OH₂Cl₂ (space group Cm) | rev-vdW-DF2 | volume 15.8 Å³/atom
KCaFe₄As₄ (space group P4/mmm) | PBE | formation energy -0.42 eV/atom
Li₂BaSiSe₄ (space group Ama2) | an optimally tuned hybrid with spin-orbit coupling | calculated band gap 4.33 eV [measured: Li2BaSiSe4 (tetragonal, I-42m): band gap 2.47 eV]
K₄VI₆ (space group Im-3m) | r2SCAN+rVV10 | volume 43.1 Å³/atom
Ni₂Hf₃Ta₂O₁₃ (space group Pm) | PBE | largest atomic moment 0.40 μB | magnetisation 0.00 T | size of the spin polarisation at Fermi level 5 % | lead of parallel spins over the best other order -4 meV per magnetic atom
Li₂Cu₂O₃ (space group P4/mmm) | r2SCAN | magnetic moment 0.00 μB/atom
Ti₂SnB₂ (space group P-6m2) | PBE | formation energy -0.78 eV/atom
CaCd₂Sb₂ (space group P-3m1) | HSE06 | calculated least direct gap 0.79 eV | density 5.81 g/cm³ | energy above competing phases -70 meV/atom
KCr3S5 (space group C2/m) | r2SCAN (remark: the magnetic order is undecided) | largest atomic moment 2.77 μB | magnetisation 0.00 T | lead of parallel spins over the best other order -16 meV per magnetic atom
Ce₃TaO₄Cl₆ (space group P6₃/m) | r2SCAN+rVV10 | formation energy -3.10 eV/atom
ZrAuCd (space group P-62m) | r2SCAN | density 11.16 g/cm³ | cohesive energy 3.82 eV/atom | states at Fermi level 0.40 per eV per atom
WFeB (space group P-62m) | r2SCAN | formation energy -0.29 eV/atom
KLaPt₂O₆ (space group P312) | r2SCAN+rVV10 | formation energy -1.54 eV/atom
K₂NiRhO₆ (space group C2/c) | r2SCAN+U | volume 14.3 Å³/atom
YRh₃B₂ (space group P6/mmm) | PBE | density 8.75 g/cm³ | energy above competing phases -5 meV/atom | cohesive energy 6.36 eV/atom | states at Fermi level 0.38 per eV per atom
CdZnS2 (space group I-42d) | r2SCAN | volume 22.3 Å³/atom